At the DFT (r2SCAN) level, Fe4Mo2O13 (R-3, #148) (remark: the magnetic order is undecided) shows a maximum local magnetic moment of 3.68 μB, a μ_0M_s of 0.09 T, a spin polarization ratio at the Fermi energy (absolute value) of 100 % and an energy gain of the FM state over the most stable alternative spin configuration of -130 meV per magnetic atom.
At the r2SCAN+rVV10 level, K2SrMgBi2 (Pmc21, #26) shows a theoretical density of 4.80 g/cm3, a decomposition energy ΔE_d (compound minus competing phases) of -2 meV/atom and a cohesion energy of 2.54 eV/atom.